Calculated properties

formula & symmetry & method & result & experiment \\
\hline
CaNiRh2B2 & Cmmm & r²SCAN & mass per unit volume 7.35 g/cm3; energy relative to competing phases 27 meV/atom; E_coh per atom 5.57 eV atom⁻¹; density of states at the Fermi energy 0.31 per eV per atom & - \\
Ag2HgO2 & P4_32_12, No. 96 & r2SCAN+rVV10 & mass per unit volume 9.51 g/cm3; energy relative to competing phases -16 meV/atom; E_coh per atom 2.85 eV atom⁻¹ & - \\
Ba4CoRe2O12 & R-3m, No. 166 & r²SCAN & mass per unit volume 7.46 g/cm3; energy relative to competing phases -55 meV/atom; E_coh per atom 5.74 eV atom⁻¹ & - \\
ordered Sn0.5Ge0.5O & Pmma, No. 51 & r2SCAN+rVV10 & mass per unit volume 6.01 g/cm3; energy relative to competing phases 188 meV/atom; E_coh per atom 4.58 eV atom⁻¹ & - \\
GdTh2Sb3 & P63/mmc & r2SCAN+rVV10 & mass per unit volume 8.59 g/cm3; energy relative to competing phases 36 meV/atom; E_coh per atom 5.38 eV atom⁻¹; density of states at the Fermi energy 0.42 per eV per atom & - \\
SrSeO4 & P21/c & r²SCAN & mass per unit volume 4.38 g/cm3; energy relative to competing phases -141 meV/atom; E_coh per atom 4.47 eV atom⁻¹ & density = 4.25 g/cm³ \\
AgTcCl6 & C2, No. 5 & r2SCAN+rVV10 & mass per unit volume 3.87 g/cm3; E_coh per atom 3.07 eV atom⁻¹; density of states at the Fermi energy 0.287 per eV per atom & - \\
KLuGeS4 & P2_1, No. 4 & r²SCAN & mass per unit volume 3.94 g/cm3; energy relative to competing phases 4 meV/atom; E_coh per atom 4.39 eV atom⁻¹ & - \\